Simulation summary

Compound & System & Method & Remark & Nuclear quadrupole coupling constant C_Q of ¹⁷O [MHz] \\
\hline
InGaZnO4 (amorphous) & O atom (bonded to 2 In and 1 Zn at 1.85 to 2.09 Å), undefected host, quenched structure no. 7 & HSE06 on r2SCAN geometries & such values missed their lab check; a learned potential made the glass & 3.79 \\